First-principles data

formula & space group & theory & bandwidth of hyperbolic dispersion [eV] & average interband contribution to Im(ε) in the 800–2500 nm range \\
\hline
Mg4 Rb1 Tl5 & P4/mmm & r²SCAN & 0.00 & 55 \\